Crystal & Case & Theory & Remark & HOMO energy relative to the polar Pca2_1 phase, anion-aligned [eV] & Lowest unoccupied level relative to that of the polar Pca21 phase, aligned at the anions [eV] \\
\hline
P21/c monoclinic HfO$_2$ with cation-site Gd (12.5%) and anion-site F (6.25%) & fully relaxed Hf$_{28}$Gd$_4$O$_{60}$F$_4$ supercell, one special quasi-random structure & HSE06 on r2SCAN+rVV10 geometries & not checked against measurements; 4f levels left out & 0.02 & -0.22 \\